| Crystal | Space group | System | Functional | Remark | Result | experimental value |
|---|---|---|---|---|---|---|
| monoclinic GeN$_{4}$Si$_{2}$ | Pm | (100) in-plane biaxial strain of -3.6% | GFN1-xTB (tight binding) | doubtful | directionally averaged hole effective mass (harmonic mean) 2.401 m₀ | - |
| trigonal ordered Hg$_{0.25}$Zn$_{0.75}$S | P3m1 | (0001) in-plane biaxial strain of +1.5% | LDA | - | directionally averaged hole effective mass (harmonic mean) 0.351 m₀ | - |
| 21R-SiC | R3m | +3.6% biaxial strain in the (0001) plane, other dimensions held | GFN1-xTB (tight binding) | - | directionally averaged hole effective mass (harmonic mean) 0.760 m₀ | unstrained SiC (4H, P63mc): hole mass 1 m_e (300 K) |
| trigonal Ba$_{2}$O$_{9}$SrTi$_{3}$ | P$\bar{3}$m1 | [11$\bar{2}$0] axis strained uniaxially by -2% | PBE | doubtful | directionally averaged hole effective mass (harmonic mean) 1.167 m₀ | - |
| rhombohedral Al$_{2}$O$_{6}$SrTi | R32 | - | PBE | - | directionally averaged hole effective mass (harmonic mean) 1.367 m₀ | - |
| monoclinic ordered Sn$_{0.25}$Ge$_{0.25}$Si$_{0.5}$O$_{2}$ | Pm | under an applied pressure of 5 GPa | PBE | - | directionally averaged hole effective mass (harmonic mean) 1.438 m₀ | - |
| rhombohedral ordered Ge$_{1.5}$Si$_{1.5}$N$_{4}$ | R3 | (10$\bar{1}$0) in-plane biaxial strain of +2% | PBE | doubtful | directionally averaged hole effective mass (harmonic mean) 1.289 m₀ | - |
| TaNbO5 | Pm | +1.5% biaxial strain in the (001) plane, other dimensions held | PBEsol | doubtful | directionally averaged hole effective mass (harmonic mean) 2.192 m₀ | - |
| AlPS4 | I-4 | - | optB88-vdW | doubtful | directionally averaged hole effective mass (harmonic mean) 0.925 m₀ | - |
| orthorhombic ordered Hf$_{0.75}$Zr$_{0.25}$O$_{2}$ | Cmmm | under an applied pressure of 5 GPa | PBEsol | doubtful | directionally averaged hole effective mass (harmonic mean) 0.702 m₀ | - |
| tetragonal F$_{2}$I$_{4}$Na$_{3}$Sc | I4/mmm | - | PBE | - | directionally averaged hole effective mass (harmonic mean) 2.013 m₀ | - |
| HfZr3S8 | P1 | - | GFN1-xTB (tight binding) | - | directionally averaged hole effective mass (harmonic mean) 0.708 m₀ | - |
| tetragonal ordered Hf$_{0.6}$Ti$_{0.4}$O$_{2}$ | I4/mmm | - | r²SCAN | doubtful | directionally averaged hole effective mass (harmonic mean) 0.661 m₀ | - |
| cubic I$_{2}$Sr | Fm$\bar{3}$m | - | GLLB-SC | - | directionally averaged hole effective mass (harmonic mean) 0.686 m₀ | - |
| trigonal Mo$_{2}$S$_{6}$W | P3m1 | [11$\bar{2}$0] axis strained uniaxially by -1% | PBEsol | - | directionally averaged hole effective mass (harmonic mean) 0.675 m₀ | - |
| trigonal ordered MgPb$_{2}$S$_{2.5}$Se$_{0.5}$ | P3m1 | - | PBE | - | directionally averaged hole effective mass (harmonic mean) 1.236 m₀ | - |
| tetragonal Ga$_{6}$InN$_{8}$Y | P$\bar{4}$2m | - | PBE | - | directionally averaged hole effective mass (harmonic mean) 1.372 m₀ | - |
| SnSiC2 | P63mc | +3% shear strain between [1-100] and [0001] | LDA | - | directionally averaged hole effective mass (harmonic mean) 0.480 m₀ | - |
| beta-tridymite SiO2 | P63/mmc | -1.6% biaxial strain in the (10-10) plane | GLLB-SC | doubtful | directionally averaged hole effective mass (harmonic mean) 1.695 m₀ | - |
| orthorhombic CaO$_{6}$PbTi$_{2}$ | Pmm2 | - | WC | doubtful | directionally averaged hole effective mass (harmonic mean) 1.380 m₀ | - |
| GaAlAs2 | P3m1 | at 0.5 GPa | PBE | - | directionally averaged hole effective mass (harmonic mean) 0.147 m₀ | - |
| cubic SrSnO3 | Pm-3m | at 16 GPa | LDA | doubtful | directionally averaged hole effective mass (harmonic mean) 0.936 m₀ | - |
| Ga7AlP8 | P-4m2 | -1.2% biaxial strain in the (001) plane | PBEsol | - | directionally averaged hole effective mass (harmonic mean) 0.227 m₀; E$_{strain}$ 2.583 meV per atom; half-trace of the in-plane stress tensor (compression negative) -1.740 GPa | - |
| ScInN2 | R-3m | - | LAK | - | directionally averaged hole effective mass (harmonic mean) 0.448 m₀ | - |